Computed values

Within SevenNet-l3i5 (machine-learned potential), Cu2HfS3 [P21/m] is found to have a shear modulus (Hill average) of 21.67 GPa, a Young's modulus (Hill average) of 56.68 GPa, a Poisson's ratio (Hill average) of 0.308, a longitudinal speed of sound in a polycrystal of 3.657 km/s, a transverse speed of sound in a polycrystal of 1.926 km/s and an elastic Debye temperature of 240.1 K. HfAu5 [C2/m] was studied in PET-OMAD-S (machine-learned potential), where its shear modulus (Hill average) equals 27.71 GPa, its Young's modulus (Hill average) equals 78.44 GPa, its Poisson's ratio (Hill average) equals 0.415, its longitudinal speed of sound in a polycrystal equals 3.225 km/s, its transverse speed of sound in a polycrystal equals 1.226 km/s and its elastic Debye temperature equals 159.6 K. Within PET-MAD-S 1.6 (machine-learned potential), Li2MgZrSe4 [P2/m] is found to have a shear modulus (Hill average) of 29.95 GPa, a Young's modulus (Hill average) of 74.00 GPa, a Poisson's ratio (Hill average) of 0.236, a longitudinal speed of sound in a polycrystal of 4.391 km/s, a transverse speed of sound in a polycrystal of 2.582 km/s and an elastic Debye temperature of 310.9 K. RuNi2Cu [R3m] was studied in PET-OMat-S (machine-learned potential), where its shear modulus (Hill average) equals 89.63 GPa, its Young's modulus (Hill average) equals 234.2 GPa, its elastic constant C11 equals 357.5 GPa, its elastic constant C12 equals 145.2 GPa, its elastic constant C13 equals 120.5 GPa and its elastic constant C33 equals 331.6 GPa. Within hybrid DFT (HSE06), Mg2Cd2HgSeTe4 [Cm] is found to have a shear modulus (Hill average) of 14.60 GPa, a Young's modulus (Hill average) of 39.07 GPa, an energy of mixing from Cd4HgSeTe4 and Mg4HgSeTe4 in the Imm2 structure of 1.373 meV/atom, a Poisson's ratio (Hill average) of 0.337, a longitudinal speed of sound in a polycrystal of 3.352 km/s and a transverse speed of sound in a polycrystal of 1.660 km/s. Within SevenNet-l3i5 (machine-learned potential), Y5IrZn4 [P4/mmm] is found to have a shear modulus (Hill average) of 25.01 GPa, a Young's modulus (Hill average) of 66.92 GPa, an elastic constant C11 of 95.90 GPa, an elastic constant C12 of 57.44 GPa, an elastic constant C13 of 55.08 GPa and an elastic constant C33 of 92.20 GPa. Within PET-MAD-S 1.6 (machine-learned potential), AuSnSb2 [I-42d] is found to have a shear modulus (Hill average) of 10.75 GPa, a Young's modulus (Hill average) of 30.20 GPa, an elastic constant C11 of 58.00 GPa, an elastic constant C12 of 50.21 GPa, an elastic constant C13 of 48.47 GPa and an elastic constant C33 of 62.80 GPa. RbAg2Cl3 [Immm] was studied in MACE-MPA-0+D3(BJ) (machine-learned potential), where its shear modulus (Hill average) equals 7.84 GPa, its Young's modulus (Hill average) equals 21.27 GPa, its Poisson's ratio (Hill average) equals 0.356, its longitudinal speed of sound in a polycrystal equals 2.866 km/s, its transverse speed of sound in a polycrystal equals 1.354 km/s and its elastic Debye temperature equals 152.4 K. Within MACE-MPA-0 (machine-learned potential), PdPt2AgO6 [Cmmm] is found to have a shear modulus (Hill average) of 52.52 GPa, a Young's modulus (Hill average) of 141.1 GPa, a highest zone-centre vibration of the computed cell of 582.7 cm⁻¹, an energy of mixing from Pt3AgO6 and Pd3AgO6 in the Cmmm structure of -37.30 meV/atom, a Poisson's ratio (Hill average) of 0.343 and a longitudinal speed of sound in a polycrystal of 4.784 km/s. Within PET-OMat-S (machine-learned potential), CsAcTe2 [R-3m] is found to have a shear modulus (Hill average) of 12.76 GPa, a Young's modulus (Hill average) of 32.07 GPa, an elastic constant C11 of 40.67 GPa, an elastic constant C12 of 12.72 GPa, an elastic constant C13 of 13.75 GPa and an elastic constant C33 of 35.75 GPa. Within HSE03, Rh2NiInC [P4/mmm] is found to have a shear modulus (Hill average) of 69.85 GPa, a Young's modulus (Hill average) of 190.1 GPa, an elastic constant C11 of 393.7 GPa, an elastic constant C12 of 173.1 GPa, an elastic constant C13 of 154.6 GPa and an elastic constant C33 of 309.1 GPa. Within DFT (PBEsol), TaNbO5 [Cm] is found to have a shear modulus (Hill average) of 23.63 GPa, a Young's modulus (Hill average) of 63.13 GPa, an energy of mixing from Ta2O5 and Nb2O5 in the C2/m structure of 1.679 meV/atom, a Poisson's ratio (Hill average) of 0.336, a longitudinal speed of sound in a polycrystal of 4.492 km/s and a transverse speed of sound in a polycrystal of 2.233 km/s. RbKMg2BiSb [Imm2] was studied in DFT (r2SCAN), where its shear modulus (Hill average) equals 13.78 GPa, its Young's modulus (Hill average) equals 34.21 GPa, its energy of mixing from RbKMg2Bi2 and RbKMg2Sb2 in the P4mm structure equals 1.238 meV/atom, its Poisson's ratio (Hill average) equals 0.241, its longitudinal speed of sound in a polycrystal equals 3.139 km/s and its transverse speed of sound in a polycrystal equals 1.833 km/s. Within PBEsol+D3(BJ), As2SSe2 [R-3m] is found to have a shear modulus (Hill average) of 39.55 GPa, a Young's modulus (Hill average) of 97.17 GPa, an elastic constant C11 of 138.1 GPa, an elastic constant C12 of 31.93 GPa, an elastic constant C13 of 36.91 GPa and an elastic constant C33 of 71.87 GPa. CsCaHF2 [P4/mmm] was studied in hybrid DFT (HSE06), where its shear modulus (Hill average) equals 25.80 GPa, its Young's modulus (Hill average) equals 63.51 GPa, its elastic constant C11 equals 95.71 GPa, its elastic constant C12 equals 25.82 GPa, its elastic constant C13 equals 17.60 GPa and its elastic constant C33 equals 55.28 GPa. NaAu3TiTe4 [P-43m] was studied in PBEsol+U, where its shear modulus (Hill average) equals 3.95 GPa, its Young's modulus (Hill average) equals 11.47 GPa, its elastic constant C11 equals 52.72 GPa and its elastic constant C12 equals 34.57 GPa. Within PET-OMat-S (machine-learned potential), ZrTi5BSb2 [Amm2] is found to have a shear modulus (Hill average) of 70.97 GPa, a Young's modulus (Hill average) of 177.5 GPa, a highest zone-centre vibration of the computed cell of 508.7 cm⁻¹, an energy of mixing from Ti6BSb2 and Zr6BSb2 in the P-62m structure of -10.88 meV/atom, a Poisson's ratio (Hill average) of 0.251 and a longitudinal speed of sound in a polycrystal of 5.885 km/s. ZrTi4Pt [Cmmm] was studied in EAM (force field) (remark: doubtful: it relaxed to a cell whose proportions differ from the given one's by over 8%), where its shear modulus (Hill average) equals 31.38 GPa, its Young's modulus (Hill average) equals 86.87 GPa, its highest zone-centre vibration of the computed cell equals 277.1 cm⁻¹, its energy of mixing from Ti5Pt and Zr5Pt in the Cmmm structure equals -62.37 meV/atom, its Poisson's ratio (Hill average) equals 0.384 and its longitudinal speed of sound in a polycrystal equals 4.797 km/s. CsRbRuCl4Br2 [I-4m2] was studied in MACE-MPA-0 (machine-learned potential), where its shear modulus (Hill average) equals 4.27 GPa, its Young's modulus (Hill average) equals 10.92 GPa, its highest zone-centre vibration of the computed cell equals 279.8 cm⁻¹, its energy of mixing from Rb2RuCl4Br2 and Cs2RuCl4Br2 in the I4/mmm structure equals 3.013 meV/atom, its Poisson's ratio (Hill average) equals 0.278 and its longitudinal speed of sound in a polycrystal equals 2.008 km/s. Ga6Al2P4Sb3As [Cm] was studied in PET-OMat-S (machine-learned potential), where its shear modulus (Hill average) equals 36.39 GPa, its Young's modulus (Hill average) equals 90.62 GPa, its highest zone-centre vibration of the computed cell equals 378.7 cm⁻¹, its energy of mixing from Ga3AlP2Sb2 and Ga3AlP2As2 in the Pm structure equals 6.152 meV/atom, its Poisson's ratio (Hill average) equals 0.245 and its Vickers hardness (empirical estimate) equals 5.494 GPa. Within PET-OMAD-S (machine-learned potential), Mg6Pd2Zn [P-3m1] is found to have a shear modulus (Hill average) of 23.35 GPa, a Young's modulus (Hill average) of 62.40 GPa, an elastic constant C11 of 118.2 GPa, an elastic constant C12 of 52.73 GPa, an elastic constant C13 of 28.57 GPa and an elastic constant C33 of 117.2 GPa. Within DFT (r2SCAN), LaAuAsH [P3m1] is found to have a shear modulus (Hill average) of 45.53 GPa, a Young's modulus (Hill average) of 115.6 GPa, an elastic constant C11 of 176.1 GPa, an elastic constant C12 of 63.26 GPa, an elastic constant C13 of 48.54 GPa and an elastic constant C33 of 107.5 GPa. Within DFT (r2SCAN), HfZr3O8 [I-42m] is found to have a shear modulus (Hill average) of 69.61 GPa, a Young's modulus (Hill average) of 186.5 GPa, an energy of mixing from HfO2 and ZrO2 in the P42/nmc structure of 0.805 meV/atom and a Poisson's ratio (Hill average) of 0.339. Within PET-OMat-S (machine-learned potential), Ti2CrCN2 [I4mm] (remark: not the ground state) is found to have a shear modulus (Hill average) of 146.6 GPa, a Young's modulus (Hill average) of 365.4 GPa, an elastic constant C11 of 424.7 GPa, an elastic constant C12 of 169.3 GPa, an elastic constant C13 of 117.5 GPa and an elastic constant C33 of 506.8 GPa. Fe2Pd4Se3S [Cm] was studied in PET-OMat-S (machine-learned potential), where its shear modulus (Hill average) equals 40.74 GPa, its Young's modulus (Hill average) equals 109.2 GPa, its highest zone-centre vibration of the computed cell equals 385.0 cm⁻¹, its energy of mixing from FePd2Se2 and FePd2S2 in the Ibam structure equals 2.155 meV/atom, its Poisson's ratio (Hill average) equals 0.340 and its longitudinal speed of sound in a polycrystal equals 4.447 km/s. Within MACE-MPA-0 (machine-learned potential), La4Pd3Rh [Cm] is found to have a shear modulus (Hill average) of 17.37 GPa, a Young's modulus (Hill average) of 47.74 GPa, a highest zone-centre vibration of the computed cell of 116.4 cm⁻¹, an energy of mixing from LaRh and LaPd in the Cmcm structure of -10.12 meV/atom, a Poisson's ratio (Hill average) of 0.374 and a longitudinal speed of sound in a polycrystal of 3.290 km/s. Ca2MgMoO6 [Fm-3m] was studied in DFT (PBEsol), where its shear modulus (Hill average) equals 80.53 GPa, its Young's modulus (Hill average) equals 204.7 GPa, its elastic constant C11 equals 280.1 GPa, its elastic constant C12 equals 83.22 GPa, its elastic constant C44 equals 70.39 GPa and its highest zone-centre vibration of the computed cell equals 876.3 cm⁻¹. Within SevenNet-l3i5+D3(BJ) (machine-learned potential), CaLaAgTe3 [P21/m] is found to have a shear modulus (Hill average) of 18.06 GPa, a Young's modulus (Hill average) of 46.68 GPa, a Poisson's ratio (Hill average) of 0.292, a longitudinal speed of sound in a polycrystal of 3.149 km/s, a transverse speed of sound in a polycrystal of 1.706 km/s and an elastic Debye temperature of 182.7 K. Within bond-order (force field), ordered Cd0.2Zn0.8Te [Cm] is found to have a shear modulus (Hill average) of 20.42 GPa, a Young's modulus (Hill average) of 54.11 GPa, a Poisson's ratio (Hill average) of 0.325, a longitudinal speed of sound in a polycrystal of 3.659 km/s, a transverse speed of sound in a polycrystal of 1.864 km/s and an elastic Debye temperature of 203.4 K. Ti2Ni3Si4 [P-3m1] was studied in PET-OMat-S (machine-learned potential), where its shear modulus (Hill average) equals 47.81 GPa, its Young's modulus (Hill average) equals 128.9 GPa, its elastic constant C11 equals 213.0 GPa, its elastic constant C12 equals 88.45 GPa, its elastic constant C13 equals 116.5 GPa and its elastic constant C33 equals 203.8 GPa. K7RbPd4S4Se4 [P1] was studied in MACE-MPA-0+D3(BJ) (machine-learned potential), where its shear modulus (Hill average) equals 16.01 GPa, its Young's modulus (Hill average) equals 41.27 GPa, its highest zone-centre vibration of the computed cell equals 317.6 cm⁻¹, its energy of mixing from Rb2PdSSe and K2PdSSe in the Cm structure equals 2.009 meV/atom, its Poisson's ratio (Hill average) equals 0.289 and its longitudinal speed of sound in a polycrystal equals 3.643 km/s. Within PET-OMAD-S (machine-learned potential), CaPd2SiP [I4mm] is found to have a shear modulus (Hill average) of 48.30 GPa, a Young's modulus (Hill average) of 127.2 GPa, an elastic constant C11 of 175.0 GPa, an elastic constant C12 of 65.03 GPa, an elastic constant C13 of 94.53 GPa and an elastic constant C33 of 198.0 GPa.